Calculated properties

| crystal | system | functional | result |
|---|---|---|---|
| second transition state in the aqueous cleavage of the Si-O bond of Si(OH)3-OH by F⁻ | no further explicit waters, etchant at 1 mol/L, associative path; at this point: Si-O breaks and H transfer | ωB97M-V/SMD//B3LYP-D4 | Si-O Wiberg bond order (bond to the leaving group) 0.12; intrinsic atomic orbital charge on the central Si 1.98 e; intrinsic atomic orbital charge on the leaving O -1.11 e |
| second transition state in the aqueous cleavage of the Si-O bond of Si(CH3)2F-OSiH3 (a cluster model of a low-k organosilicate) by water (helped by H3PO4) | 3 further explicit waters, etchant at 1 mol/L, associative path; at this point: Si-O breaks and 2 H transfers | ωB97M-V/SMD//B3LYP-D4 | Si-O Wiberg bond order (bond to the leaving group) 0.39; intrinsic atomic orbital charge on the central Si 1.72 e; intrinsic atomic orbital charge on the leaving O -0.93 e |
| the third transition state in the aqueous cleavage of the Si-O bond of Si(OH)2F-OH by F⁻ with NH4⁺ | 3 further explicit waters, etchant at 1 mol/L, its parts already together, associative path; at this point: Si-O breaks and H transfer | ωB97M-V/SMD//B3LYP-D4 | Si-O Wiberg bond order (bond to the leaving group) 0.24; intrinsic atomic orbital charge on the central Si 1.99 e; intrinsic atomic orbital charge on the leaving O -0.75 e |
| second transition state in the aqueous cleavage of the Si-O bond of Si(OH)2F-OH by HF2⁻ with NH4⁺ | 3 further explicit waters, etchant at 1 mol/L, its parts already together, associative path; at this point: H transfer | ωB97M-V/SMD//B3LYP-D4 | Si-O Wiberg bond order (bond to the leaving group) 0.60; intrinsic atomic orbital charge on the central Si 1.97 e; intrinsic atomic orbital charge on the leaving O -0.79 e |
| first transition state in the aqueous cleavage of the Si-O bond of Si(OH)3-OC2H5 (a cluster model of deposited SiO2) by water | 3 further explicit waters, in pure water, associative path; at this point: Si-O forms | ωB97M-V/SMD//B3LYP-D4 | Si-O Wiberg bond order (bond to the leaving group) 0.68; intrinsic atomic orbital charge on the central Si 1.89 e; intrinsic atomic orbital charge on the leaving O -0.74 e; Si-O Wiberg bond order (forming bond) 0.26 |
| transition state in the aqueous cleavage of the Si-O bond of Si(C2H5)(CH3)2-OSiH3 (a cluster model of a silylated oxide or low-k film) by HF | 3 further explicit waters, etchant at 1 mol/L, direct path with no adduct; at this point: Si-F forms, Si-O breaks and 4 H transfers | ωB97M-V/SMD//B3LYP-D4 | Si-O Wiberg bond order (bond to the leaving group) 0.42; intrinsic atomic orbital charge on the central Si 1.52 e; intrinsic atomic orbital charge on the leaving O -1.00 e; Si-F Wiberg bond order (forming bond) 0.35 |
| first transition state in the aqueous cleavage of the Si-O bond of Si(OH)3-OH by OH⁻ | no further explicit waters, etchant at 1 mol/L, associative path; at this point: Si-O forms | ωB97M-V/SMD//B3LYP-D4 | Si-O Wiberg bond order (bond to the leaving group) 0.72; intrinsic atomic orbital charge on the central Si 1.91 e; intrinsic atomic orbital charge on the leaving O -0.95 e; Si-O Wiberg bond order (forming bond) 0.21 |
| third transition state in the aqueous cleavage of the Si-O bond of Si(OH)3-OH by HF | 4 further explicit waters, etchant at 1 mol/L, associative path; at this point: Si-O breaks | ωB97M-V/SMD//B3LYP-D4 | Si-O Wiberg bond order (bond to the leaving group) 0.19; intrinsic atomic orbital charge on the central Si 1.96 e; intrinsic atomic orbital charge on the leaving O -0.77 e |